{"formula": "Pa2GeO6", "sg": "P-1", "xc": "r²SCAN", "density [g/cm^3]": 7.73, "signed distance to the hull of all other phases (positive above) [meV per atom]": 69, "cohesive energy [eV atom⁻¹]": 6.97}
{"formula": "Al3SbP2", "sg": "P-4m2", "xc": "r²SCAN+rVV10", "magnetic moment [μB/atom]": 0.0}
{"formula": "VBO4", "sg": "P3_121", "xc": "r²SCAN+U", "cell volume per atom [Å3/atom]": 12}
{"formula": "ZrRuSb(100)", "sg": "F-43m", "xc": "r²SCAN", "vacuum work function [eV]": 3.6}
{"formula": "LiOH·H2O", "sg": "Ima2", "xc": "r²SCAN+D4", "bulk elastic modulus [GPa]": 40}
{"formula": "KTa11B4Bi2", "sg": "Pmmm", "xc": "r²SCAN", "density [g/cm^3]": 13.65, "signed distance to the hull of all other phases (positive above) [meV per atom]": 84, "cohesive energy [eV atom⁻¹]": 6.93, "total DOS at the Fermi energy [per eV per atom]": 0.38}
{"formula": "Cu3Ni2SbO6", "sg": "C2/m", "xc": "r²SCAN+U", "ΔHf [eV atom⁻¹]": -1.2}
{"formula": "GaS", "sg": "Pnnm", "xc": "r²SCAN", "bulk elastic modulus [GPa]": 38, "experiment": "GaS (P63/mmc): bulk modulus 37 GPa"}
{"formula": "KNaB2Te2O10", "sg": "Pna2_1", "xc": "r²SCAN", "ΔHf [eV atom⁻¹]": -1.8}
{"formula": "MoS", "sg": "P6_3/m", "case": "V_{S}^0", "xc": "r²SCAN+D4", "total magnetic moment change ΔM upon vacancy formation [μ_B]": 0.00}
{"formula": "ScCuSb(331)", "sg": "F-43m", "xc": "r²SCAN", "surface energy [J/m^2]": 0.8}
{"formula": "MgBe7Si8N16", "sg": "P1", "xc": "HSE06", "calculated electronic band gap [eV]": 6.5}
{"formula": "HgZnSi2As4(100)", "sg": "I-4", "xc": "r²SCAN", "surface energy [J/m^2]": 0.6}
{"formula": "KTh2Te3", "sg": "P-3m1", "xc": "r²SCAN", "magnetic moment [μB/atom]": 0.0}
{"formula": "GeAs2Te4", "sg": "P4_2/m", "xc": "r²SCAN+rVV10", "density [g/cm^3]": 5.04, "cohesive energy [eV atom⁻¹]": 2.87, "experiment": "GeAs2Te4 (trigonal, R-3m): density 6.26 g/cm³ (X-ray density)"}
{"formula": "NaLiCdTe2", "sg": "Cmc21", "xc": "r²SCAN+rVV10", "density [g/cm^3]": 4.81, "signed distance to the hull of all other phases (positive above) [meV per atom]": 37, "cohesive energy [eV atom⁻¹]": 2.70}
{"formula": "HfRe3N6", "sg": "P6_3/mcm", "xc": "r²SCAN", "magnetic moment [μB/atom]": 0.0}
{"formula": "Li2HgCl4", "sg": "Cmmm", "xc": "r²SCAN+rVV10", "electron effective mass for density of states calculations [m0]": 0.43, "hole DOS mass [m0]": 4.29, "closest approach in energy of the next band to the lowest conduction band in the vicinity of the CBM [eV]": 3.51, "minimum directional electron effective mass [m0]": 0.40, "effective electron mass mn* in the direction of largest mass [m0]": 0.49, "splitting between the spin-up and spin-down conduction band minima [eV]": 0.00}
{"formula": "GeSiO4", "sg": "P3121", "xc": "r²SCAN", "ΔHf [eV atom⁻¹]": -2.4}
{"formula": "Pb3WN4", "sg": "R3m", "xc": "HSE06", "magnetic moment [μB/atom]": 0.0}
{"formula": "Ta8Re4Au3", "sg": "I4/mmm", "xc": "r²SCAN", "cell volume per atom [Å3/atom]": 17}
{"formula": "NaBiS2", "sg": "I4_1/amd", "xc": "r²SCAN", "density [g/cm^3]": 5.24, "signed distance to the hull of all other phases (positive above) [meV per atom]": 24}
{"formula": "Y7InN7", "sg": "P4/mmm", "xc": "r²SCAN", "area-weighted mean surface energy from the Wulff construction [J/m^2]": 0.67, "proportion of the equilibrium particle surface occupied by the dominant facet type [%]": 58, "flatness of the minimum-surface-energy crystal shape": 2.93, "elongation of the equilibrium morphology": 1, "Wadell sphericity of the Wulff polyhedron": 0.72, "formation energy ΔEf for a 5 nm crystallite [eV atom⁻¹]": -1.653}
{"formula": "Fe2PdAl2B2", "sg": "Cmmm", "xc": "r²SCAN", "cell volume per atom [Å3/atom]": 11}